According to r2SCAN with semicore states, an O atom (bonded to 2 Ga and 1 Zn at 1.83 to 1.92 Å) in InGaZnO4 in a low-density amorphous state at 5.53 g/cm³ (defect-free quenched configuration #2) (remark: such values missed their lab check; a learned potential made the glass) has a C_Q(¹⁷O) of 6.00 MHz.